Co₂IrSi₃ (space group #123) / PET-OMAD-S (machine-learned potential) / bulk elastic modulus 242 GPa
Zn₂Pd₂Sc (space group #164) / PET-OMAD-S (machine-learned potential) / formation energy from the elements -0.54 eV atom⁻¹
Cd₃HgSe₃Te (space group #156) / r2SCAN (remark: doubtful: the gap is so narrow that the bands may be crossed or inverted) / calculated lowest direct band-gap energy E_dir 0.104 eV
CuNiMg₄ (space group #97) / HSE06 / frequency of the lowest Γ-point optical mode (negative values denote imaginary frequencies) 102.0 1/cm
NbLaSr₂O₆ (space group #87) / MS-B86bl / V/N 15.5 Å3/atom
ScY₂MgP (space group #123) / r2SCAN / formation energy from the elements -0.64 eV atom⁻¹
La₂Sb (space group #129) / HSE06 / electronic DOS in a window of about ±0.2 eV centered on the Fermi energy 0.817 states/eV per atom
Rb2MoCl4Br2 (space group I4/mmm) / MACE-MPA-0 (machine-learned potential) / formation energy from the elements -1.47 eV atom⁻¹
WLuO₄ (space group #13) / HSEsol (remark: doubtful: the run may have ended in a false, metastable or unconverged electronic or spin state) / calculated VBM–CBM gap 0.00 eV
Pd3TeS4Se (space group R3) / rVV10 / calculated VBM–CBM gap 0.00 eV
Al₃GaInP₅ (space group #160) / r2SCAN / frequency of the lowest Γ-point optical mode (negative values denote imaginary frequencies) 53.54 1/cm / orientationally averaged electronic relative permittivity εr,∞ 8.113 / isotropically averaged refractive index n(λ → ∞) 2.848
Na₂RbH₃ (space group #71) / r2SCAN0 / V/N 18.2 Å3/atom
NbRhCo2 (space group P4/mmm) / PBEsol / V/N 12.5 Å3/atom
In₂ScAlN₄ (space group #65) / evGW@r2SCAN / calculated lowest direct band-gap energy E_dir 2.140 eV
PdCo₂FeN (space group #123), applied [110]–[001] shear of +2.25% / r2SCAN / mean NN distance 2.052 Å / smallest first-neighbour distance of nitrogen 1.884 Å / first-shell N bond distance (max.) 1.944 Å
CdAsP (space group #24) / HSE06 / calculated VBM–CBM gap 1.17 eV